crystal & symmetry & system & theory & result \\
\hline
Eu$_2$CN$_2$Cl$_2$ & C2/m & (100) surface, 14.2-Å-thick slab & PBEsol & highest spin magnetic moment among all atomic sites 6.759 μ_B \\
KIrF$_6$ (potassium hexafluoroiridate(V)) & - & (11$\bar{2}$0)-cut slab, thickness ≈ 8 Å, indices referred to the ordered cell & r²SCAN & highest spin magnetic moment among all atomic sites 1.339 μ_B \\
NpBr3 & P63/m & - & PBEsol+SOC & highest spin magnetic moment among all atomic sites 3.640 μ_B; magnitude of the largest atomic orbital magnetic moment 4.688 μ_B \\
wurtzite cadmium(II) sulfide & P6$_3$mc & Ti at the Cd position, dopant: Ti, 5.56% & CAM-B3LYP & highest spin magnetic moment among all atomic sites 1.596 μ_B \\